LaNi2Si2 [I4/mmm]; PBEsol; mass per unit volume 6.535 g/cm3; mean distance to the closest neighbouring atom 2.487 Å; cell parameter a 4.072 Å; cell length c 9.577 Å; mean distance between the lanthanum site and the 16 closest atoms 3.146 Å; vs lab value: a = 4.111, c = 9.69 Å (BaAl4 type)
YZr2N3 [P-3m1]; r2SCAN; mass per unit volume 6.792 g/cm3; mean distance to the closest neighbouring atom 2.317 Å; cell parameter a 3.298 Å; cell length c 8.132 Å; mean distance between the zirconium site and the 6 closest atoms 2.303 Å